4H-SiC(0001) with an overlayer of Al₂O₃, Al atom (bonded to 1 H at 1.52 Å and 3 O at 1.74 to 1.80 Å; bonded to the added H; 2.4 Å into the amorphous Al2O3 from the interface at the Si face (0001) of 4H-SiC) at interstitial H (charge -1; 2.9 Å into the amorphous Al2O3 from the interface at the Si face (0001) of 4H-SiC) in a stack by r2SCAN ΔSCF on HSE06 geometries (remark: atoms' shifts narrowly missed their lab check; one small model of the interface; includes a wider rearrangement of the stack; the frozen core made Al's shifts 12% off in test molecules) → Al 2p BE shift vs. the same atom without the defect -1.58 eV